Compound & Symmetry & System & Theory & Result \\
\hline
PdNiSi$_2$ & P2$_1$, #4 & under uniaxial strain of -2.25% in the [001] direction, other dimensions fixed & optB88-vdW & density of states within about 0.2 eV of the Fermi level 0.304 states/eV per atom \\
MnRhPdSn & F-43m & at 15 GPa & GGA-PBE & density of states within about 0.2 eV of the Fermi level 0.615 states/eV per atom; mean Fermi velocity 4.857 10⁵ m/s; spin polarisation near the Fermi level -23.55 %; largest spin moment on one atom 3.694 μB \\